[PBEsol] Sc2Sn5 in Pmmn: formation enthalpy = -0.5 eV atom⁻¹